Computed values

With r²SCAN+rVV10, we obtain for TiMo2S2Se4 (P3m1, #156) (at 0.5 gigapascals) a Hill shear modulus of 33.91 GPa, a VRH-averaged elastic modulus E of 82.60 GPa, an elastic constant C11 of 155.7 GPa, an elastic constant C12 of 18.42 GPa, an elastic constant C13 of 25.30 GPa and an elastic constant C33 of 48.75 GPa.